Computed values

Task: estimate the rev-vdW-DF2 result for AlH3(NEtMe2) adsorbed on bare Cu(111) (coverage 1.14 per nm², intact) (remark: at best metastable, as a reacted form is lower in r2SCAN+rVV10).
Answer: closest bonding distance of adsorbate Al to surface Cu 2.51 Å